Calculated properties

formula; symmetry; theory; atomic volume [Å^3/atom]
AgPtMg2; Pmmm; DFT (r2SCAN); 16.8